Computed values

| Compound | Theory | Valence offset (film less substrate) [eV] | Conduction offset (film less substrate) [eV] |
|---|---|---|---|
| magnesium sulfide (100)/strontium metasilicate (11-1) interface | r2SCAN+rVV10 with HSE06 band edges | 2.40 | -0.221 |